NaCuO2 [No. 12] (at 300 K) was studied in r²SCAN, where its lattice thermal conductivity within one 100 nm grain (a) equals 4.2 W/(m K), its lattice thermal conductivity within one 100 nm grain (b) equals 31 W/(m K) and its lattice thermal conductivity within one 100 nm grain (c) equals 5.0 W/(m K).
LiGaSi [F-43m] (at 300 K) was studied in r²SCAN, where its frequency below which heat is carried (50%) equals 75 cm-1 and its frequency below which heat is carried (90%) equals 133 cm-1.
Conduction-band electrons in Ga2SbP [No. 122] was studied in HSE06 with spin–orbit coupling, where its Seebeck coefficient at 600 K (doping 1e+18 per cm³) equals -602 μV/K, its Seebeck coefficient at 600 K (doping 1e+19 per cm³) equals -405 μV/K, its Seebeck coefficient at 600 K (doping 1e+20 per cm³) equals -220 μV/K and its Seebeck coefficient at 600 K (doping 1e+21 per cm³) equals -88 μV/K.
beta-RuP4 [No. 2] was studied in r²SCAN, where its percent change of axes for 1 percent of volume (a) equals 0.34, its percent change of axes for 1 percent of volume (b) equals 0.33 and its percent change of axes for 1 percent of volume (c) equals 0.34.